r²SCAN+rVV10 run on bare Mo(110) surface, surface Mo atom (bonded to H and 10 Mo, and to C and Al of the adsorbate; 0.1 Å above the adsorbate-free surface's top heavy atom; one of 3 alike) beside intact adsorbed AlEt3, surface coverage 0.89 nm⁻² (remark: at best metastable, as a reacted form is lower) finished: interatomic distance between bonded Mo and H atoms = 2.08 Å, minimum bond distance r_min(Mo–Mo) = 2.71 Å, largest bond length d(Mo–Mo) = 3.18 Å, substrate–adsorbate bond distance d(Mo–C) = 2.57 Å, substrate–adsorbate bond distance d(Mo–Al) = 2.69 Å
r²SCAN+rVV10 run on O/TiN(111) (1 ML in bulk-continuation N sites, 1/3 of the O present as OH), Mo atom (bonded to H and 5 Cl, and to Ti of the surface) of intact adsorbed MoCl5, surface coverage 1.08 nm⁻² (remark: an idealized termination; may be in another magnetic state; a bond of the surface opens) finished: interatomic distance between bonded Mo and H atoms = 1.74 Å, Mo-Cl bond length (min) = 2.26 Å, max. Mo-Cl bond distance = 2.62 Å, length of the Mo-Ti bond to the substrate = 3.08 Å, height above the topmost non-hydrogen atom of the adsorbate-free surface = 3.4 Å